Calculated properties

compound; symmetry; system; theory; remark; result
Rh; Fm-3m; Re_Rh at the 1/2⟨110⟩ edge dislocation, Burgers vector b = 1/2⟨110⟩, ξ = ⟨112⟩, glide on (111), linear defect density of 1 per 9.3 Å; RPBE on PBEsol geometries; the same calculation in r2SCAN missed its lab check in other metals; dislocation binding energy Eb (Eb > 0 means attraction) 0.11 eV
SiHI2 adsorbed at 2.9 PF3 nm⁻² precoverage on the Ni-terminated δ-Ni2Si(100) surface (axes b<a<c); -; simulation cell of 1.05 nm² in the surface plane; rev-vdW-DF2; the layer rearranges into a higher form than its reference, and a lower one may exist; "nearest surface Ni distance from adsorbate I 2.55 Å; nearest surface Ni distance from adsorbate Si 2.23 Å; longest iodine-silicon bond length in the adsorbate 2.71 Å; silicon–hydrogen bond length in the adsorbate 1.50 Å"
InGaZnO4 in a low-density amorphous state at 5.24 g/cm³; -; "O atom (neighbours Ga at 1.80 Å (which has 2 O), Ga at 1.86 Å (4 O), Zn at 2.04 Å (4 O); 3.03 Å from the defect) at an O vacancy holding one H (charge 0; as H on metal; the missing O was bonded to 2 Ga and 1 Zn; nearest metals Ga at 2.1 Å, Ga at 2.5 Å, Zn at 2.7 Å, Ga at 3.4 Å and In at 3.4 Å)"; HSE06 on r2SCAN geometries; "not checked against measurements; a learned potential made the glass; this form is never the stable one in HSE06"; "isotropic component of the ¹⁷O hyperfine tensor -54.4 MHz; principal ¹⁷O hyperfine coupling constant of smallest magnitude -37.7 MHz; principal ¹⁷O hyperfine coupling constant of intermediate magnitude -38.5 MHz; ¹⁷O HFC tensor principal value of greatest magnitude -86.9 MHz"
near-interfacial Si-site C in the SiO2/4H-SiC(11-20) system; -; 0.6 Å from interface 2 in a-SiO2, coordinated by 1 C and 3 O; TASK; "one site in one model; a metastable level in HSE06; the same calculation in HSE06 missed its lab check"; "trap energy ET − EV for the +2/+1 transition, with EV of 4H-SiC 0.09 eV; trap energy ET − EV for the +1/0 transition, with EV of 4H-SiC 0.06 eV"
monoclinic HfO2; P2_1/c; Si_Hf–C_O center, charge -1, spin 1/2, on the O site with 4 Hf at a mean 2.20 Å, about C1 symmetry, nucleus: C with 1 Si at 1.85 Å and 3 Hf at 2.33 to 2.51 Å, part of the defect and with the most spin; HSE06; this charge is never the stable one; "A_iso(¹³C) 47.5 MHz; dipolar part of the ¹³C hyperfine interaction, (A∥ − A_iso)/2 59.7 MHz; Voronoi atomic spin population ρ 0.715 electrons; s-projected spin magnetization within the atom's PAW sphere 0.019 electrons; p-orbital spin population in the atom's PAW sphere 0.340 electrons"
amorphous In-Zn oxide (In:Zn = 2:1); -; "In atom (with a share of the trapped electrons; neighbours O at 2.08, 2.09, 2.13 and 2.33 Å; nearest metal In at 2.89 Å; 1.95 Å from the defect) at an O vacancy with one H 3.3 Å away (charge -1; as H on metal; the missing O was bonded to 3 In and 1 Zn; the metals nearest to the vacant site are In at 1.8 Å, In at 1.9 Å, In at 2.0 Å, In at 3.4 Å and In at 3.5 Å)"; HSE06 on r2SCAN geometries; "such values missed their lab check, which had only other elements; a learned potential made the glass; metals trap two of the electrons, and in HSE06 such forms are almost never as stable as charge +1"; "¹¹⁵In quadrupolar coupling constant C_Q 121 MHz; ηQ 0.72"
reaction Hf(N(CH3)2)2(NH3)(Cp)* → Hf(HN(CH3)2)(N(CH3)2)(NH2)(Cp)* on Hf/N-terminated HfN(100); -; -; rev-vdW-DF2; this method puts whole depositions too far uphill; energy change of the surface reaction, each species adsorbed on its own -0.48 eV
amorphous GeSe2; -; one H2O molecule, at one cell's lowest site, centred 2.98 Å from the nearest atom of the undisturbed glass, closest contact H to Se 2.59 Å, at rest; r2SCAN+rVV10; a learned potential made the glass; "net Bader charge on the molecule -0.03 e; longest molecular bond length 0.972 Å; displacement of the most displaced atom of the amorphous host 0.22 Å; glass strain energy 0.05 eV"